First-principles data

AM05+U gives orthorhombic La3FeAl2O9 in Cmmm a largest spin moment on one atom of 4.312 μB.